Relaxed structures from a DFT study of an ordered monolayer of the thiol C6HF5S (R-SH → RS* + ½ H2, R = pentafluorophenyl) on bare TiN(100)

They can include metastable forms, forms that only their symmetry keeps from distorting, and reference structures, such as a clean host or a free molecule. Many lattices were held, and may come from another functional. Learned potentials proposed many of the starting structures, and made any amorphous part.

A slab (12 C, 10 F, 24 N, 2 S and 24 Ti atoms), relaxed in rev-vdW-DF2 with the first 24 atoms held:
72
Lattice="-1.6569 8.2846 0 -5.7992 -3.3138 0 0 0 30" pbc="T T F"
N -4.142 -0.829 1
Ti -2.071 -0.414 1
N 0 0 1
Ti -4.557 1.243 1
N -2.485 1.657 1
Ti -0.414 2.071 1
N -4.971 3.314 1
Ti -2.9 3.728 1
N -0.828 4.142 1
Ti -5.385 5.385 1
N -3.314 5.799 1
Ti -1.243 6.213 1
Ti -4.142 -0.829 3.112
N -2.071 -0.414 3.112
Ti 0 0 3.112
N -4.557 1.243 3.112
Ti -2.485 1.657 3.112
N -0.414 2.071 3.112
Ti -4.971 3.314 3.112
N -2.9 3.728 3.112
Ti -0.828 4.142 3.112
N -5.385 5.385 3.112
Ti -3.314 5.799 3.112
N -1.243 6.213 3.112
Ti -6.191 -1.233 5.226
N -4.142 -0.83 5.249
Ti -2.099 -0.417 5.245
Ti -4.548 1.24 5.211
Ti -7.02 2.909 5.226
N -4.97 3.312 5.25
Ti -2.927 3.725 5.244
Ti -5.379 5.384 5.211
N -0.009 0.002 5.258
N -2.474 1.662 5.255
N -0.837 4.144 5.258
N -3.304 5.803 5.256
Ti -5.799 -3.303 7.266
Ti -6.622 0.838 7.267
N -4.548 1.232 7.277
Ti -2.496 1.665 7.293
N -0.431 2.08 7.328
N -5.376 5.374 7.277
Ti -3.322 5.802 7.293
N -1.259 6.222 7.33
Ti -4.132 -0.834 7.4
N -2.068 -0.407 7.39
Ti -4.965 3.311 7.401
N -2.897 3.735 7.391
F -2.718 1.613 9.621
F -3.549 5.758 9.623
S -4.74 -1.109 9.749
S -5.565 3.032 9.753
C -3.096 2.168 10.833
C -3.93 6.313 10.833
C -3.491 -1.294 10.966
C -4.314 2.847 10.968
F -1.13 1.158 11.717
F -1.964 5.306 11.721
C -2.231 1.917 11.893
C -3.067 6.062 11.895
C -3.768 -0.829 12.269
C -4.589 3.309 12.272
F -4.906 -0.133 12.503
F -5.727 4.003 12.51
C -2.544 2.394 13.164
C -3.382 6.539 13.165
C -2.916 -1.043 13.347
C -3.735 3.095 13.349
F -1.717 2.158 14.198
F -2.558 6.303 14.201
F -3.233 -0.567 14.569
F -4.05 3.569 14.571

A slab (12 C, 10 F, 24 N, 2 S and 24 Ti atoms), relaxed in rev-vdW-DF2 with the first 24 atoms held:
72
Lattice="-1.6569 8.2846 0 -5.7992 -3.3138 0 0 0 30" pbc="T T F"
N -4.142 -0.829 1
Ti -2.071 -0.414 1
N 0 0 1
Ti -4.557 1.243 1
N -2.485 1.657 1
Ti -0.414 2.071 1
N -4.971 3.314 1
Ti -2.9 3.728 1
N -0.828 4.142 1
Ti -5.385 5.385 1
N -3.314 5.799 1
Ti -1.243 6.213 1
Ti -4.142 -0.829 3.112
N -2.071 -0.414 3.112
Ti 0 0 3.112
N -4.557 1.243 3.112
Ti -2.485 1.657 3.112
N -0.414 2.071 3.112
Ti -4.971 3.314 3.112
N -2.9 3.728 3.112
Ti -0.828 4.142 3.112
N -5.385 5.385 3.112
Ti -3.314 5.799 3.112
N -1.243 6.213 3.112
N -4.144 -0.832 5.245
Ti -2.057 -0.385 5.214
Ti -4.529 1.274 5.217
Ti -0.444 2.055 5.21
Ti -7.032 2.923 5.24
Ti -2.906 3.702 5.221
Ti -5.398 5.347 5.235
N -0.001 0.003 5.253
N -6.623 0.834 5.254
N -2.485 1.658 5.3
N -4.969 3.311 5.257
N -3.314 5.799 5.254
Ti -4.145 -0.845 7.218
N -6.196 -1.195 7.274
N -2.11 -0.44 7.289
Ti -0.002 0.003 7.346
N -4.551 1.205 7.294
N -2.859 3.753 7.301
Ti -0.833 4.149 7.258
Ti -3.321 5.789 7.259
Ti -4.967 3.314 7.358
N -5.396 5.385 7.377
N -1.248 6.213 7.395
Ti -2.481 1.657 7.586
S -1.16 0.495 9.553
S -4.168 2.406 9.616
F -1.026 3.644 9.772
F -4.113 5.549 9.81
C -6.101 -1.782 10.697
C -6.213 -0.389 10.778
C -3.674 3.47 10.936
C -3.762 4.868 10.95
F -6.887 4.543 11.748
C -5.436 -2.403 11.771
C -5.832 0.332 11.906
F -6.072 1.657 11.996
C -3.253 2.886 12.142
C -3.547 5.632 12.091
F -3.737 6.968 12.078
F -3.074 1.544 12.208
C -5.025 -1.705 12.899
C -5.244 -0.33 12.981
C -2.996 3.624 13.293
C -3.154 5.008 13.274
F -4.432 -2.349 13.926
F -4.881 0.353 14.08
F -2.577 3.01 14.42
F -2.913 5.739 14.376

A slab (12 C, 10 F, 24 N, 2 S and 24 Ti atoms), relaxed in rev-vdW-DF2 with the first 24 atoms held:
72
Lattice="4.9708 -3.3138 0 4.9708 7.4561 0 0 0 30" pbc="T T F"
N 2.485 -1.657 1
Ti 4.556 -1.243 1
N 0 0 1
Ti 2.071 0.414 1
N 4.142 0.828 1
Ti 6.213 1.243 1
N 1.657 2.485 1
Ti 3.728 2.9 1
N 5.799 3.314 1
Ti 7.87 3.728 1
N 3.314 4.971 1
Ti 5.385 5.385 1
Ti 2.485 -1.657 3.112
N 4.556 -1.243 3.112
Ti 0 0 3.112
N 2.071 0.414 3.112
Ti 4.142 0.828 3.112
N 6.213 1.243 3.112
Ti 1.657 2.485 3.112
N 3.728 2.9 3.112
Ti 5.799 3.314 3.112
N 7.87 3.728 3.112
Ti 3.314 4.971 3.112
N 5.385 5.385 3.112
N 4.968 -3.313 5.248
N 2.487 -1.652 5.249
Ti 2.07 0.433 5.231
Ti 6.209 1.235 5.235
Ti 7.856 3.724 5.232
Ti 5.377 5.379 5.234
Ti 4.576 -1.234 5.254
N 4.14 0.83 5.254
N 8.279 1.656 5.257
N 1.66 2.488 5.257
Ti 3.729 2.898 5.263
N 5.794 3.312 5.254
Ti 7.449 5.8 7.248
Ti 4.971 -3.303 7.283
N 2.075 0.399 7.331
Ti 4.153 0.841 7.302
N 6.207 1.236 7.286
Ti 8.273 1.662 7.28
N 7.881 3.744 7.322
N 5.374 5.396 7.336
N 4.543 -1.245 7.375
Ti 1.642 2.458 7.432
N 3.736 2.915 7.375
Ti 5.794 3.319 7.412
F 0.227 -0.092 9.538
F 4.388 0.913 9.582
S 6.49 3.302 9.76
S 1.896 2.634 9.858
C 5.263 -2.832 10.799
C 4.602 1.491 10.819
C 5.96 -1.635 11.008
C 5.452 2.589 10.98
F 4.118 5.987 11.538
F 3.175 -0.225 11.647
C 9.669 3.858 11.813
C 3.947 0.867 11.873
C 5.557 3.07 12.3
C 6.027 -1.24 12.363
F 6.353 4.135 12.56
F 6.719 -0.121 12.698
C 4.773 -3.153 13.13
C 4.089 1.367 13.163
C 5.445 -1.961 13.4
C 4.892 2.487 13.373
F 9.194 3.583 14.124
F 3.451 0.776 14.194
F 5.032 2.985 14.618
F 5.541 -1.519 14.669

A slab (12 C, 10 F, 28 N, 2 S and 28 Ti atoms), relaxed in rev-vdW-DF2 with the first 28 atoms held:
80
Lattice="-5.7992 7.4561 0 -5.7992 -3.3138 0 0 0 30" pbc="T T F"
Ti -6.214 -1.243 1
N -4.142 -0.829 1
Ti -2.071 -0.414 1
N 0 0 1
N -6.628 0.828 1
Ti -4.557 1.243 1
N -2.485 1.657 1
N -9.113 2.485 1
Ti -7.042 2.9 1
N -4.971 3.314 1
Ti -2.9 3.728 1
Ti -9.527 4.556 1
N -7.456 4.971 1
Ti -5.385 5.385 1
N -6.214 -1.243 3.112
Ti -4.142 -0.829 3.112
N -2.071 -0.414 3.112
Ti 0 0 3.112
Ti -6.628 0.828 3.112
N -4.557 1.243 3.112
Ti -2.485 1.657 3.112
Ti -9.113 2.485 3.112
N -7.042 2.9 3.112
Ti -4.971 3.314 3.112
N -2.9 3.728 3.112
N -9.527 4.557 3.112
Ti -7.456 4.971 3.112
N -5.385 5.385 3.112
Ti -6.196 -1.229 5.244
Ti -2.083 -0.417 5.215
Ti -4.561 1.241 5.229
N -2.481 1.663 5.249
Ti -2.919 3.728 5.222
Ti -9.522 4.56 5.214
Ti -5.406 5.37 5.223
N -4.141 -0.828 5.265
N -0.002 0.001 5.25
N -6.633 0.831 5.262
N -9.113 2.486 5.25
Ti -7.018 2.908 5.254
N -4.971 3.312 5.252
N -7.463 4.971 5.267
Ti -9.112 2.469 7.249
N -2.044 -0.359 7.27
Ti -0.01 -0.003 7.266
N -8.681 0.421 7.327
Ti -6.605 0.833 7.3
N -4.548 1.219 7.333
Ti -2.489 1.674 7.25
N -9.556 4.51 7.28
N -5.406 5.394 7.325
N -6.208 -1.24 7.411
Ti -4.128 -0.844 7.357
N -7.054 2.905 7.409
Ti -4.996 3.326 7.393
Ti -7.481 4.992 7.353
S -8.839 5.693 9.552
S -4.377 3.392 9.74
F -6.454 1.079 9.835
F -5.931 6.771 9.751
C -2.382 -0.478 10.568
C -1.019 -0.172 10.672
C -6.592 2.054 10.804
C -5.749 3.173 10.807
F -4.556 0 11.43
C -3.217 0.184 11.485
C -0.487 0.582 11.713
C -7.524 1.816 11.809
C -5.97 4.098 11.842
F -4.955 -2.628 11.878
F -8.187 0.645 11.877
F -5.184 5.197 11.942
C -2.725 1.014 12.486
C -1.349 1.194 12.621
C -7.733 2.773 12.802
C -6.961 3.932 12.803
F -3.572 1.626 13.339
F -6.655 -1.359 13.615
F -8.648 2.559 13.766
F -7.153 4.87 13.756

A slab (12 C, 10 F, 28 N, 2 S and 28 Ti atoms), relaxed in rev-vdW-DF2 with the first 28 atoms held:
80
Lattice="-5.7992 7.4561 0 -5.7992 -3.3138 0 0 0 30" pbc="T T F"
Ti -6.214 -1.243 1
N -4.142 -0.829 1
Ti -2.071 -0.414 1
N 0 0 1
N -6.628 0.828 1
Ti -4.557 1.243 1
N -2.485 1.657 1
N -9.113 2.485 1
Ti -7.042 2.9 1
N -4.971 3.314 1
Ti -2.9 3.728 1
Ti -9.527 4.556 1
N -7.456 4.971 1
Ti -5.385 5.385 1
N -6.214 -1.243 3.112
Ti -4.142 -0.829 3.112
N -2.071 -0.414 3.112
Ti 0 0 3.112
Ti -6.628 0.828 3.112
N -4.557 1.243 3.112
Ti -2.485 1.657 3.112
Ti -9.113 2.485 3.112
N -7.042 2.9 3.112
Ti -4.971 3.314 3.112
N -2.9 3.728 3.112
N -9.527 4.557 3.112
Ti -7.456 4.971 3.112
N -5.385 5.385 3.112
Ti -6.198 -1.23 5.223
Ti -2.093 -0.415 5.213
N -0.004 0 5.246
Ti -4.547 1.238 5.243
Ti -7.038 2.899 5.249
Ti -2.914 3.723 5.224
Ti -9.529 4.562 5.228
Ti -5.384 5.374 5.223
N -4.143 -0.828 5.254
N -6.629 0.831 5.258
N -2.478 1.66 5.251
N -9.115 2.482 5.27
N -4.974 3.311 5.262
N -7.459 4.969 5.255
Ti -5.798 -3.301 7.239
N -6.214 -1.24 7.34
N -2.049 -0.405 7.291
N -8.658 0.397 7.29
Ti -6.612 0.839 7.266
Ti -2.481 1.643 7.283
Ti -9.143 2.459 7.33
N -9.538 4.53 7.349
Ti -7.47 4.971 7.268
N -5.437 5.42 7.288
Ti -4.139 -0.827 7.409
N -4.551 1.243 7.402
N -7.049 2.899 7.406
Ti -4.966 3.311 7.369
F -2.171 1.29 9.621
S -4.158 4.163 9.585
S -3.799 -1.373 9.777
F -6.284 2.187 10.387
C -5.566 4.462 10.594
C -2.975 1.134 10.741
C -3.781 0 10.874
F -10.799 3.44 10.909
C -6.45 3.423 10.936
C -5.788 5.698 11.218
F -7.805 -0.165 11.555
C -2.867 2.126 11.707
C -7.471 3.588 11.868
C -4.534 -0.065 12.061
F -8.284 2.564 12.192
C -6.788 5.882 12.167
F -5.311 -1.141 12.302
C -7.635 4.824 12.493
F -1.148 -0.378 12.773
C -3.653 2.038 12.853
C -4.493 0.937 13.026
F -8.615 4.998 13.4
F -3.595 3.006 13.79
F -5.246 0.843 14.142

A slab (12 C, 10 F, 28 N, 2 S and 28 Ti atoms), relaxed in rev-vdW-DF2 with the first 28 atoms held:
80
Lattice="-5.7992 7.4561 0 -5.7992 -3.3138 0 0 0 30" pbc="T T F"
Ti -6.214 -1.243 1
N -4.142 -0.829 1
Ti -2.071 -0.414 1
N 0 0 1
N -6.628 0.828 1
Ti -4.557 1.243 1
N -2.485 1.657 1
N -9.113 2.485 1
Ti -7.042 2.9 1
N -4.971 3.314 1
Ti -2.9 3.728 1
Ti -9.527 4.556 1
N -7.456 4.971 1
Ti -5.385 5.385 1
N -6.214 -1.243 3.112
Ti -4.142 -0.829 3.112
N -2.071 -0.414 3.112
Ti 0 0 3.112
Ti -6.628 0.828 3.112
N -4.557 1.243 3.112
Ti -2.485 1.657 3.112
Ti -9.113 2.485 3.112
N -7.042 2.9 3.112
Ti -4.971 3.314 3.112
N -2.9 3.728 3.112
N -9.527 4.557 3.112
Ti -7.456 4.971 3.112
N -5.385 5.385 3.112
Ti -6.213 -1.236 5.242
Ti -2.08 -0.412 5.214
Ti -8.698 0.419 5.23
Ti -4.551 1.243 5.224
Ti -7.062 2.894 5.226
N -4.976 3.316 5.25
Ti -9.523 4.553 5.244
Ti -5.371 5.392 5.222
N -5.799 -3.309 5.252
N -4.143 -0.826 5.271
N -6.627 0.83 5.262
N -2.485 1.658 5.262
N -9.115 2.486 5.253
N -7.453 4.971 5.254
Ti -4.131 -0.795 7.35
N -2.029 -0.447 7.253
Ti -6.628 0.826 7.285
N -4.599 1.282 7.286
N -7.032 2.908 7.349
Ti -4.973 3.332 7.255
N -2.897 3.7 7.342
Ti -11.582 4.15 7.253
Ti -7.468 4.95 7.272
N -5.412 5.394 7.319
N -6.209 -1.24 7.398
Ti -2.491 1.649 7.356
Ti -9.111 2.48 7.402
N -9.527 4.562 7.408
S -2.932 0.34 9.509
S -9.174 1.791 9.742
F -5.991 0.57 9.966
F -7.707 4.476 9.991
C -3.819 1.242 10.739
C -9.541 3.146 10.793
C -5.211 1.233 10.883
C -8.755 4.307 10.864
F -1.738 1.975 11.644
C -3.089 1.933 11.719
C -10.564 3.03 11.749
F -5.531 5.227 11.765
C -8.938 5.268 11.855
F -2.306 -1.138 11.988
C -5.847 1.839 11.963
F -7.186 1.791 12.113
C -10.798 3.998 12.721
C -4.181 -2.331 12.771
C -3.701 2.559 12.798
C -5.088 2.508 12.921
F -5.977 7.157 13.634
F -4.375 -1.389 13.717
F -2.971 3.208 13.727
F -5.699 3.113 13.957

A slab (6 C, 5 F, 16 N, 1 S and 16 Ti atoms), relaxed in rev-vdW-DF2 with the first 16 atoms held:
44
Lattice="4.9708 -3.3138 0 3.3138 4.9708 0 0 0 30" pbc="T T F"
N 2.485 -1.657 1
Ti 4.556 -1.243 1
N 0 0 1
Ti 2.071 0.414 1
N 4.142 0.828 1
Ti 6.213 1.243 1
N 1.657 2.485 1
Ti 3.728 2.9 1
Ti 2.485 -1.657 3.112
N 4.556 -1.243 3.112
Ti 0 0 3.112
N 2.071 0.414 3.112
Ti 4.142 0.828 3.112
N 6.213 1.243 3.112
Ti 1.657 2.485 3.112
N 3.728 2.9 3.112
N 6.625 -0.828 5.248
Ti 2.058 0.42 5.241
Ti 6.228 1.24 5.241
N 4.97 -3.313 5.262
N 2.484 -1.656 5.25
Ti 4.565 -1.261 5.257
N 4.141 0.831 5.252
Ti 3.713 2.919 5.255
Ti 2.498 -1.652 7.261
Ti 6.597 -0.836 7.299
N 2.09 0.418 7.343
Ti 4.141 0.852 7.26
N 4.539 -1.24 7.373
N 6.201 1.248 7.35
N 3.734 2.886 7.373
Ti 3.32 4.937 7.436
F 6.167 -0.889 9.549
S 3.54 4.531 9.895
F 4.618 1.312 9.993
C 4.998 -1.026 10.274
C 4.575 -2.304 10.648
C 4.314 0.13 10.611
C 3.266 0.07 11.524
C 3.54 -2.329 11.601
F 2.608 1.187 11.885
C 2.904 -1.173 12.047
F 6.424 1.455 12.09
F 1.893 -1.25 12.936

A slab (6 C, 5 F, 16 N, 1 S and 16 Ti atoms), relaxed in rev-vdW-DF2 with the first 16 atoms held:
44
Lattice="4.9708 -3.3138 0 3.3138 4.9708 0 0 0 30" pbc="T T F"
N 2.485 -1.657 1
Ti 4.556 -1.243 1
N 0 0 1
Ti 2.071 0.414 1
N 4.142 0.828 1
Ti 6.213 1.243 1
N 1.657 2.485 1
Ti 3.728 2.9 1
Ti 2.485 -1.657 3.112
N 4.556 -1.243 3.112
Ti 0 0 3.112
N 2.071 0.414 3.112
Ti 4.142 0.828 3.112
N 6.213 1.243 3.112
Ti 1.657 2.485 3.112
N 3.728 2.9 3.112
Ti 4.548 -1.248 5.232
Ti 6.217 1.252 5.241
N 1.66 2.483 5.243
N 4.969 -3.313 5.266
Ti 2.062 0.395 5.256
N 4.138 0.831 5.25
Ti 3.741 2.913 5.252
N 5.802 3.31 5.271
Ti 1.66 2.48 7.244
N 4.589 -1.199 7.277
Ti 4.112 0.834 7.278
N 6.186 1.203 7.301
Ti 2.513 -1.674 7.366
N 2.065 0.412 7.413
N 3.727 2.896 7.418
Ti 3.317 4.965 7.371
S 7.076 2.277 9.563
F 3.671 0.415 9.822
C 4.751 -1.615 10.545
C 4.555 -0.233 10.661
F 1.032 -0.173 11.337
C 5.738 -2.16 11.386
C 5.204 0.553 11.606
F 4.914 1.863 11.73
C 1.469 1.923 12.309
C 6.166 -0.029 12.43
F 2.391 1.349 13.111
F 6.834 0.725 13.324

A slab (6 C, 5 F, 16 N, 1 S and 16 Ti atoms), relaxed in rev-vdW-DF2 with the first 16 atoms held:
44
Lattice="5.7992 3.3138 0 -4.9708 3.3138 0 0 0 30" pbc="T T F"
N 0 0 1
N -2.485 1.657 1
Ti -0.414 2.071 1
N 1.657 2.485 1
Ti 3.728 2.9 1
Ti -2.9 3.728 1
N -0.828 4.142 1
Ti 1.243 4.556 1
Ti 0 0 3.112
Ti -2.485 1.657 3.112
N -0.414 2.071 3.112
Ti 1.657 2.485 3.112
N 3.728 2.9 3.112
N -2.9 3.728 3.112
Ti -0.828 4.142 3.112
N 1.243 4.557 3.112
N -2.483 1.659 5.247
Ti -0.408 2.075 5.237
Ti 3.73 2.89 5.228
Ti -2.903 3.735 5.248
Ti 1.237 4.559 5.222
N 0 0.001 5.263
N 1.656 2.486 5.252
N -0.83 4.142 5.264
Ti -2.475 1.675 7.242
Ti 1.631 2.474 7.282
N 3.69 2.926 7.284
N 1.287 4.533 7.272
N -0.423 2.072 7.389
N -2.903 3.727 7.416
Ti -0.816 4.167 7.35
Ti 0.82 6.61 7.354
S -0.162 5.552 9.548
F 1.158 2.698 9.745
C 1.529 3.61 10.714
C 1.046 4.925 10.673
C 2.352 3.134 11.73
C 1.498 5.771 11.701
F 0.223 0.42 11.754
F 2.732 1.842 11.774
C 2.78 4.009 12.727
C 2.355 5.338 12.708
F -3.049 2.865 13.684
F 3.595 3.57 13.705
